According to r²SCAN+rVV10, trigonal CaI₂·6H₂O (P321) has an effective mass of electrons in the (001) plane of 0.37 m₀ and an electron mass parallel to the c-axis of 0.43 m₀.
According to r²SCAN+rVV10, BaLa2MnSe5 (I4/mcm) has an effective mass of electrons in the (001) plane of 0.45 m₀ and an electron mass parallel to the c-axis of 1.0 m₀.
According to r²SCAN+U+rVV10, tetragonal Cs₃MnCl₅ (I4/mcm) has an effective mass of electrons in the (001) plane of 32 m₀ and an electron mass parallel to the c-axis of 20 m₀.
According to r²SCAN+rVV10, monoclinic AgHg₂RhF₈ (P2/m) has an electron effective mass along the b axis of 0.52 m₀, an electron effective mass me* at 11° to [10−1] of 0.57 m₀ and an electron effective mass me* at 2° to [101] of 0.71 m₀.
At the r²SCAN+rVV10 level, triclinic C₁₄H₁₂O₈S (P-1) shows a conduction-band effective mass at 8° to the b direction of 1.4 m₀ and an electron effective mass m* along a direction tilted 12° from the reciprocal axis a* of 5.3 m₀.
According to r²SCAN+rVV10, trigonal CaCd₂Sb₂ (P-3m1) has an effective mass of electrons in the (001) plane of 0.11 m₀ and an electron mass parallel to the c-axis of 1.1 m₀.
According to r²SCAN+U+rVV10, AgFeBrCl3 (P1) has an electron effective mass me* at 16° to [011] of 5.7 m₀ and an electron effective mass me* at 6° to [01−1] of 9.0 m₀.
According to r²SCAN+rVV10, monoclinic Rb₂YBiSe₄ (P2/m) has an electron effective mass along the b axis of 0.20 m₀, an electron effective mass m* along a direction tilted 8° from the reciprocal axis a* of 0.43 m₀ and an electron effective mass along a direction 8° from [001] of 1.5 m₀.